DFT results

- Cu3Bi2 in P-3m1: PBE+D3(BJ) (remark: doubtful) electronic density of states near the Fermi level (within about 0.2 eV) 0.390 states/eV per atom
- TiSnS4 in Imma, (110) surface, 10.0 Å film: DFT-PBEsol surface energy 0.33 J/m2